Calculated properties

| Crystal | Case | Functional | Remark | Final-state (screening) part of the O 1s shift (relative to the substrate's own line) [eV] |
|---|---|---|---|---|
| hydroxylated wurtzite ZnO(0001) surface with 5.6 OH per nm² in bridge sites | surface O atom (bonded to H and Zn; accepting 2 H bonds from O; 0.6 Å above the adsorbate-free surface's top heavy atom) beside intact adsorbed HCOOH, coverage 0.92 per nm² | r²SCAN ΔSCF on r²SCAN+rVV10 geometries | the slab has an unscreened polarization field; at best metastable, as a reacted form is lower; a bond of the surface opens | 1.33 |